LAK on r²SCAN geometries run on amorphous InGaZnO₄ (a-InGaZnO₄), Ga atom (bonded to 4 O; 3.88 Å from the defect) at interstitial H (charge -1; as a hydroxyl; nearest metals In at 2.5 Å, In at 2.5 Å, In at 2.6 Å, Zn at 2.9 Å and Ga at 3.1 Å) (remark: such values missed their lab check; a learned potential made the glass; metals trap two of the electrons, and in HSE06 such forms are almost never as stable as charge +1; includes a lasting rearrangement of the glass) finished: ⁷¹Ga quadrupole coupling C_Q (eQV_zz/h) = 12.0 MHz